First-principles data

r²SCAN run on Y₅Ga₂Sn₂ in Cmce, No. 64 finished: imaginary part of the interband dielectric function at 0.5 eV = 43, imaginary part of the interband dielectric function at 0.75 eV = 41, imaginary part of the interband dielectric function at 1 eV = 36, imaginary part of the interband dielectric function at 1.25 eV = 30, imaginary part of the interband dielectric function at 1.5 eV = 21, imaginary part of the interband dielectric function at 2 eV = 12
r²SCAN run on Mg₈Ag₆In in R3̄, No. 148 finished: imaginary part of the interband dielectric function at 0.5 eV = 85, imaginary part of the interband dielectric function at 0.75 eV = 29, imaginary part of the interband dielectric function at 1 eV = 23, imaginary part of the interband dielectric function at 1.25 eV = 19, imaginary part of the interband dielectric function at 1.5 eV = 16, imaginary part of the interband dielectric function at 2 eV = 11
r²SCAN run on LaY₂P₃ in Immm, No. 71 finished: imaginary part of the interband dielectric function at 0.5 eV = 2.8, imaginary part of the interband dielectric function at 0.75 eV = 7.8, imaginary part of the interband dielectric function at 1 eV = 8.7, imaginary part of the interband dielectric function at 1.25 eV = 9.0, imaginary part of the interband dielectric function at 1.5 eV = 9.2, imaginary part of the interband dielectric function at 2 eV = 9.1
r²SCAN run on Y₃Ni₂Si₄ in C2/m, No. 12 finished: imaginary part of the interband dielectric function at 0.5 eV = 64, imaginary part of the interband dielectric function at 0.75 eV = 33, imaginary part of the interband dielectric function at 1 eV = 30, imaginary part of the interband dielectric function at 1.25 eV = 20, imaginary part of the interband dielectric function at 1.5 eV = 16, imaginary part of the interband dielectric function at 2 eV = 11
r²SCAN run on Zr₃NiRhPdAl₃ in P6̄, No. 174 finished: imaginary part of the interband dielectric function at 0.5 eV = 20, imaginary part of the interband dielectric function at 0.75 eV = 27, imaginary part of the interband dielectric function at 1 eV = 37, imaginary part of the interband dielectric function at 1.25 eV = 38, imaginary part of the interband dielectric function at 1.5 eV = 30, imaginary part of the interband dielectric function at 2 eV = 29
r²SCAN run on Ti₆BAs₂ in P6̄2m, No. 189 finished: imaginary part of the interband dielectric function at 3 eV = 16, imaginary part of the interband dielectric function at 5 eV = 10
r²SCAN run on TbBe13 in Fm-3c finished: imaginary part of the interband dielectric function at 3 eV = 13, imaginary part of the interband dielectric function at 5 eV = 11
r²SCAN run on Mg₃Ir in Pnma, No. 62 finished: imaginary part of the interband dielectric function at 0.5 eV = 63, imaginary part of the interband dielectric function at 0.75 eV = 34, imaginary part of the interband dielectric function at 1 eV = 29, imaginary part of the interband dielectric function at 1.25 eV = 25, imaginary part of the interband dielectric function at 1.5 eV = 24, imaginary part of the interband dielectric function at 2 eV = 18
r²SCAN run on Sc₄CuC₂Bi in P6̄m2, No. 187 finished: imaginary part of the interband dielectric function at 3 eV = 13, imaginary part of the interband dielectric function at 5 eV = 6.2
r²SCAN run on CaAuIn₃ in I4mm, No. 107 finished: imaginary part of the interband dielectric function at 3 eV = 15, imaginary part of the interband dielectric function at 5 eV = 3.1
r²SCAN run on Ti5MoRh4 in P4/mmm finished: imaginary part of the interband dielectric function at 0.5 eV = 69, imaginary part of the interband dielectric function at 0.75 eV = 47, imaginary part of the interband dielectric function at 1 eV = 36, imaginary part of the interband dielectric function at 1.25 eV = 34, imaginary part of the interband dielectric function at 1.5 eV = 30, imaginary part of the interband dielectric function at 2 eV = 21
r2SCAN+rVV10 run on CaLa₄As₅ in Immm, No. 71 finished: imaginary part of the interband dielectric function at 3 eV = 5.9, imaginary part of the interband dielectric function at 5 eV = 7.2